compound & space group & system & functional & remark & result \\
\hline
transfer of one hydrogen atom from CH$_3$CH$_2$OH* to the surface, leaving CH$_3$CH$_2$O*, on Ru(0001) initially covered with 1.9 EtCp groups/nm² & - & in-plane cell area 1.59 nm² & harmonic transition-state theory on r²SCAN+rVV10//rev-vdW-DF2 & the same calculation in rev-vdW-DF2 missed its lab check on clean surfaces' barriers; any barrier to entering the layer is left out & log10 of the unblocked reaction probability per gas-surface encounter at 300 °C (no blocking by the layer) -1.1 \\
Mo_2 cluster on monolayer MoTe$_2$ & - & without surface reaction & r²SCAN+rVV10 & this method missed its lab check; rests on an intact structure that is metastable against reacting with the surface & energy of the heaped or upright form less the flat-lying form 0.15 eV \\
a free-standing (011) film of 8 cation layers cut from polar orthorhombic (Pca21) ZrO2 & - & polar axis c, with 3 H2O taken up on each face per 38 Å² cell & PBEsol on r²SCAN+rVV10 geometries & the same calculation in r2SCAN+rVV10 missed its lab check; includes the effect of the field from its faces' net charge; rough, as the bare film leaves this phase & adsorption energy per H$_2$O relative to the bare film (negative if favorable) -1.000 eV \\
single gas-phase pair of neutral Ni and Pd atoms & - & lowest-energy electronic state found & scalar-relativistic r²SCAN & - & energy separation of the two lowest-lying electronic configurations found at an internuclear distance of 0.3 Å 0.58 eV; energy separation of the two lowest-lying electronic configurations found at an internuclear distance of 0.4 Å 0.73 eV; energy separation of the two lowest-lying electronic configurations found at an internuclear distance of 0.45 Å 0.56 eV; energy separation of the two lowest-lying electronic configurations found at an internuclear distance of 0.6 Å 0.27 eV; energy separation of the two lowest-lying electronic configurations found at an internuclear distance of 0.7 Å 0.29 eV; energy separation of the two lowest-lying electronic configurations found at an internuclear distance of 0.8 Å 0.28 eV \\
a-HfSiO$_4$ & - & reaction Hf-O + H2 → Hf-H + H-O of one molecule with one Hf-O bond, for cleavage of one 2.1 Å bond selected for a low transition-state energy, where the attacked Hf has 5 O neighbors and the departing O has 3 Hf neighbors, with angles of 97° and 108° to the bond at that O & r²SCAN+rVV10 & this method missed its lab check on reaction energies; a learned potential made the glass; the search is unsure in glasses with a metal; the attacked bond doesn't fully break & G(products) − G(reactants) at 25 °C with each gas at 1 bar 1.41 eV; G(products) − G(reactants) at 400 °C with each gas at 1 bar 1.87 eV; G(products) − G(reactants) at 900 °C with each gas at 1 bar 2.48 eV \\
β-Ga2O3 & C2/m & Li on Ga's site, tetrahedral Ga site, charge -2, no free-carrier scattering, 1e20 defects/cm³, averaged over directions & PBEsol (partly with r²SCAN force constants) + T-matrix and Boltzmann transport & the same calculation in r2SCAN missed its lab check on dopants that give free carriers; the defect's scattering is probably a little low; the change in the bonds probably reaches beyond the atoms calculated & k$_L$ (T = 200 K) 23.4 W/(m·K); k$_L$ (T = 400 K) 11.1 W/(m·K); k$_L$ (T = 600 K) 7.40 W/(m·K) \\
single gas-phase pair of neutral N and Sc atoms & - & lowest-energy state found, classical scattering from the repulsive branch, as a function of c.m. collision energy & scalar-relativistic r²SCAN & not checked against measurements; the basis may hold a barely bound electron too tightly & σ$_m$ at 300 eV 1.16 Å²; σ$_m$ at 1000 eV 0.520 Å²; σ$_m$ at 3000 eV 0.207 Å² \\
gas-phase dissociation TaCl5(NMe3) → TaCl5 + NMe3 & - & - & r²SCAN-D4//ωB97X-D3(BJ) & not checked against measurements & bond dissociation energy (BDE) at 0 K 0.98 eV \\
adsorbate-free Cu(100) surface & - & ordered monolayer of the phosphonic acid C12H27O3P (R-PO(OH)2 → RPO3H* + ½ H2, R = dodecyl), molecular coverage 5.26 nm⁻², 2 per periodic cell & BEEF-vdW on rev-vdW-DF2 geometries & this kind of calculation missed its lab check; such changes were mostly too negative; a proton has passed between the heads, so the equation gives their average form & WF shift vs. uncoated substrate -0.68 eV \\
Si substituting for Sc at the Σ5 (210)[001] symmetric tilt grain boundary in L1_2-Al$_3$Sc & - & 1 solute atom per 1.12 nm² & RPBE & not checked against measurements & Rice-Wang change in work of separation per solute atom, solute at its most stable site on either fracture surface (negative if embrittling) -0.39 eV \\
nitrided SiO$_2$ film on a 4H-SiC(11-20) substrate & - & O atom (bonded to 2 Si at 1.62 to 1.63 Å with an angle of 125°; 6.1 Å into the amorphous SiO2 from the interface) in a stack & r²SCAN ΔSCF on HSE06 geometries & atoms' shifts narrowly missed their lab check; one small model of the interface & O 1s binding energy shift relative to the average inside the amorphous SiO$_2$ -0.13 eV \\
[Ni(C$_2$H$_3$N$_3$)$_2$(H$_2$O)$_4$]²⁺(aq) & - & octahedral, triplet, ligand bound by 2 ring N, protonated at ring N ×2; ligand, in any protonation state: 1,2,4-triazole & B3LYP-D4/C-PCM with no outer waters & - & maximum harmonic vibrational wavenumber 3825 1/cm \\
gaseous PtMe3 & - & name: trimethylplatinum & binary-encounter-Bethe (BEB) theory on Hartree-Fock orbitals with an ωB97M-V threshold & not checked against measurements; Hartree-Fock's electronic state may differ from DFT's & Maxwellian-averaged ionization rate coefficient at an electron temperature of 2 eV 4.9e-16 m³/s; Maxwellian-averaged ionization rate coefficient at an electron temperature of 3 eV 3.4e-15 m³/s; Maxwellian-averaged ionization rate coefficient at an electron temperature of 5 eV 2.1e-14 m³/s; Maxwellian-averaged ionization rate coefficient at an electron temperature of 10 eV 1.1e-13 m³/s \\
TaCl$_5$/TaSi$_2$(10-12) (Si-terminated) & - & - & rev-vdW-DF2 & this method missed its lab check & binding energy to the surface (negative if bound) -1.81 eV; E$_{form}$ (ref. Ta(s), HCl(g), H$_2$(g)) -5.77 eV \\
wurtzite GaN with Ca on 25% of the cation sites and Ge on 25% of the cation sites & - & stress-free, one quasi-random Ga24Ca12Ge12N48 cell, single domain & PBEsol & not checked against measurements & elastic tensor component C$_{11}$ 223 GPa; elastic tensor component C$_{12}$ 110 GPa; elastic tensor component C$_{13}$ 98 GPa; elastic tensor component C$_{33}$ 227 GPa; elastic tensor component C$_{44}$ 64 GPa \\
gaseous GeF2⁻ & - & doublet, anion of: difluorogermylene & ωB97X-D3(BJ) & - & Hirshfeld atomic charge of Ge -0.26 e; Hirshfeld (stockholder) charge of each F atom -0.37 e; unpaired spin population on germanium from Hirshfeld analysis 0.90; Hirshfeld spin on each F 0.05 \\
C & Fd-3m & Au on C's site, charge -1, 2 unpaired electrons, no free-carrier scattering & HSE06 (partly with r²SCAN force constants) + T-matrix and Boltzmann transport & the same calculation in r2SCAN missed its lab check on dopants that give free carriers; leaves out scattering by the defect's spin or reorientation; rough, as its spin state depends on the k-points & threshold defect concentration (10% decrease in lattice thermal conductivity κ$_{lat}$, 300 K) 2.7e+17 cm^-3; threshold defect concentration (50% decrease in lattice thermal conductivity κ$_{lat}$, 300 K) 8.3e+18 cm^-3 \\
elementary step SiCl$_2$I$_2$* → SiClI$_2$* + Cl* on the Si-terminated (011) surface of MnP-type RhSi (axes b < a < c) & - & - & harmonic transition-state theory on rev-vdW-DF2 & this method missed its lab check on barriers; a reactant or product has no intact minimum; further bonds break past the saddle & log10 k$_{fwd}$ (s⁻¹) at 200 °C 10.0; log10 k$_{fwd}$ (s⁻¹) at 300 °C 10.5; log10 k$_{fwd}$ (s⁻¹) at 400 °C 10.8; log10 of the reactive sticking probability at 300 °C 0.0 \\
IGZO & P2/m, no. 10 & F–Sn complex (F$_\text{i}$–Sn$_\text{Ga}$), Ga and Zn ordered in rows, charge +1, spin 1/2, about Cs symmetry, nucleus: O with 2 Ga at 1.81 to 2.01 Å, with the most spin & r²SCAN on HSE06 geometries & - & ¹⁷O quadrupole coupling constant -7.04 MHz; atomic spin population (Voronoi partitioning) 0.503 electrons \\
the gas-phase dissociation RuCpMe⁻ → RuCp⁻ + CH3 & - & - & ωB97M-V//ωB97X-D3(BJ) & not checked against measurements; a ground state's spin is unsure & energy change on dissociation at 0 K 2.79 eV \\
wurtzite AlN doped with 4.17% B on the cation sites & - & (0001) film, -1% biaxial strain, one Al$_{46}$B$_2$N$_{48}$ SQS, single-domain & PBEsol & the same calculation in r2SCAN+rVV10 missed its lab check & piezoelectric modulus d$_{33}$,f of a laterally clamped film along the surface normal 3.49 pm/V \\
aqueous cleavage of the Si-O bond of SiH2(SiH3)-OH (a cluster model of silicon) by F⁻ & - & associative attack at 1 molar etchant, with 3 more water molecules included explicitly & DLPNO-CCSD(T)/CBS//B3LYP-D4 plus ωB97M-V/SMD solvation & this method missed its lab check; the change with temperature is unreliable; rough, as its top isn't a saddle & log10 k (Eyring, per bond, k in s⁻¹, 80 °C, 1 M etchant) -1.1 \\
one Rh atom on free-standing graphene with a six-atom hole (one ring) whose 6 rim atoms each carry one F & - & - & RPBE on r²SCAN+rVV10 geometries & the same calculation in r2SCAN+rVV10 missed its lab check & transition-state energy relative to the isolated atom, for passage through the sheet 0.28 eV; energy of the penetration transition state referenced to the adatom on the pristine sheet 1.18 eV \\
fcc rhodium (111) junction with a 4-atomic-plane rock-salt TaN(001) liner & - & bottom/middle/top, surface cell ratio 15:10:15, ε$_{max}$ = 2.2%, in-plane rotation of close-packed rows between adjacent crystals 4° (lower interface), 4° (upper interface), twin-related leads & r2SCAN & an idealized interface & interlayer spacing between the TaN and the upper Rh 2.48 Å; min. N-Rh interatomic distance, TaN/Rh (top interface) 2.55 Å; min. Ta-Rh interatomic distance, TaN/Rh (top interface) 2.37 Å \\